Calculated properties

Within PBEsol on HSE06 geometries, a chromium substitutional on germanium (Cr_Ge) in argutite (GeO₂) (charge 0, spin 1, about D2h symmetry, nucleus: Ge with 6 O at 1.87 to 1.91 Å, 3.43 Å from the atom with the most spin, mean of 4 alike) is found to have a ⁷³Ge quadrupolar coupling constant of 16.0 MHz and a spin-up minus spin-down electron count in the atom's Voronoi cell of 0.003 electrons.

Within hybrid DFT (HSE06), a regular Si atom (as a self-trapping site) near the interface of La-doped HfO2/SiO2 on Si(001) (0.3 Å into the amorphous HfO2 from interface 3, the second interface of SiO2 with HfO2, at a site bonded to 5 O) (remark: one site in one model; shallow levels aren't counted; a lower state of another sort isn't counted) is found to have a Fermi-level-independent charge state within the band gap of Si of 0.00 e.